Calculated properties

gas-phase dissociative electron attachment e⁻ + Zr(OEt)4 → Zr(OEt)3⁻ + OEt by ωB97M-V//ωB97X-D3(BJ) (remark: not checked against measurements; a structure keeps a stray imaginary mode) => 0 K thermochemical limit for the reaction 4.55 eV
gas-phase dissociative electron attachment e⁻ + MoPhF5 → MoF5 + Ph⁻ by PBE0-D3(BJ)//ωB97X-D3(BJ) (remark: not checked against measurements) => 0 K thermochemical limit for the reaction 0.48 eV
gas-phase dissociative ionization e⁻ + RhMe(CO)3 → RhMe(CO)2⁺ + CO + 2 e⁻ by r²SCAN-D4//ωB97X-D3(BJ) (remark: not checked against measurements) => 0 K thermochemical limit for the reaction 9.68 eV
formation of the P(OH)⁺/OH⁻ ion pair in electron collisions with free P(OH)2 molecules by CCSD(T)//ωB97X-D3(BJ) (remark: not checked against measurements) => 0 K thermochemical limit for the reaction 10.69 eV
the gas-phase dissociative electron attachment e⁻ + InMe(OSiMe3) → In(OSiMe3)⁻ + CH3 by ωB97M-V//ωB97X-D3(BJ) (remark: not checked against measurements) => 0 K thermochemical limit for the reaction 0.34 eV
gas-phase dissociative electron attachment e⁻ + SeH(SiMe3) → SeH⁻ + SiMe3 by B2GP-PLYP-D3(BJ)//ωB97X-D3(BJ) (remark: not checked against measurements) => 0 K thermochemical limit for the reaction 1.45 eV
gas-phase DEA channel GeF4(thf) + e⁻ → GeF4⁻ + THF, thf: tetrahydrofuran by B2GP-PLYP-D3(BJ)//ωB97X-D3(BJ) (remark: not checked against measurements) => 0 K thermochemical limit for the reaction -0.75 eV
the gas-phase ion-pair formation e⁻ + Mo(O)H2 → MoH2⁺ (rearranged) + O⁻ + e⁻ by r²SCAN-D4//ωB97X-D3(BJ) (remark: not checked against measurements) => 0 K thermochemical limit for the reaction 12.28 eV